Computed values

With G0W0@ωB97X-D3(BJ)//ωB97X-D3(BJ), we obtain for gaseous Ir(allyl)(CO)2 (name: (allyl)dicarbonyliridium) (remark: not checked against measurements) a vertical ionization energy from occupied level 1 (counted from the HOMO, degenerate levels as one) of 8.0 eV, a vertical ionization energy from occupied level 2 (counted from the HOMO, degenerate levels as one) of 8.9 eV, a vertical ionization energy from occupied level 3 (counted from the HOMO, degenerate levels as one) of 9.7 eV, a vertical ionization energy from occupied level 4 (counted from the HOMO, degenerate levels as one) of 9.7 eV, a vertical ionization energy from occupied level 5 (counted from the HOMO, degenerate levels as one) of 12.0 eV and a vertical ionization energy from occupied level 6 (counted from the HOMO, degenerate levels as one) of 13.8 eV.
With G0W0@ωB97X-D3(BJ)//ωB97X-D3(BJ), we obtain for gaseous WHF3 (name: trifluorohydridotungsten) (remark: not checked against measurements) a vertical ionization energy from occupied level 1 (counted from the HOMO, degenerate levels as one) of 9.0 eV, a vertical ionization energy from occupied level 2 (counted from the HOMO, degenerate levels as one) of 12.7 eV, a vertical ionization energy from occupied level 3 (counted from the HOMO, degenerate levels as one) of 13.2 eV, a vertical ionization energy from occupied level 4 (counted from the HOMO, degenerate levels as one) of 15.5 eV, a vertical ionization energy from occupied level 5 (counted from the HOMO, degenerate levels as one) of 15.8 eV and a vertical ionization energy from occupied level 6 (counted from the HOMO, degenerate levels as one) of 16.4 eV.